DFT results

According to GGA-PBEsol, orthorhombic RhPtNi2Cu4 (Fmm2, #42) has a bulk modulus of 205 GPa.